{"formula": "Mg2HgSe3", "sg": "No. 9", "case": "point defect Al_Mg, site 4a at 0 0.08 0", "xc": "DD-RSH-CAM", "transition level above valence band (+1/0) [eV]": 2.81, "transition level below conduction band (+1/0) [eV]": 0.03}